At the transition-state theory on r²SCAN+rVV10 (no better than guessing on published processes) level, the initial uptake of tricarbonyl(trimethylenemethane)ruthenium after the inhibitor aniline (100 Pa; a layer with a one-molecule gap in each cell wherever it stays) on bare Ru(0001) versus 4H-SiC(0001), with one OH on each top Si atom (precursor at 10 Pa) (remark: this method missed its lab check on sticking probabilities; first steps on ideal surfaces, not a film's selectivity; this approach missed its lab check on selectivity; uptake on Ru(0001) may be too high; uptake on hydroxylated SiC may be too high) shows a log10 of the uptake rate ratio, Ru(0001) versus hydroxyl-terminated SiC, 150 °C of 21.2, a log10 of the uptake rate ratio, Ru(0001) versus hydroxyl-terminated SiC, 250 °C of 17.8 and a log10 of the uptake rate ratio, Ru(0001) versus hydroxyl-terminated SiC, 350 °C of 15.6.